PBE run on stishovite (SiO₂), Sb substituting for Si (SbSi), 1/8 substitution (remark: doubtful) finished: energy of substitution = 7.4 eV
r2SCAN+D3(BJ) run on BeCl₂ (space group C2/c, no. 15), S substituting for Cl (SCl), 1/20 substitution finished: energy of substitution = 2.7 eV
PBE run on V6Ni16Si7 (space group Fm-3m), Sb substituting for Si (site 2 of 2), 1 in 7 finished: energy of substitution = 2.8 eV
PBEsol run on GaAl5N5P (space group P3m1), Hg substituting for Al (site 2 of 5), 1 in 15 (remark: doubtful: it includes the strain energy of another functional's geometry) finished: energy of substitution = 4.1 eV
PBE run on Zr4Co7Ge6 (space group Im-3m), Ta substituting for Zr, 1 in 8 finished: energy of substitution = 1.4 eV
MACE-MPA-0 (machine-learned potential) run on hcp Au (space group P63/mmc), Ag substituting for Au, 1 in 36 finished: energy of substitution = -0.2 eV
SevenNet-l3i5+D3(BJ) (machine-learned potential) run on In₂AlN₃ (space group P3m1, no. 156), Ge substituting for Al (GeAl), 1/4 substitution finished: energy of substitution = 2.3 eV
PBE run on La2Ti2O7 (space group Cmc21), Y substituting for La (7-fold site), 1 in 8 finished: energy of substitution = -0.2 eV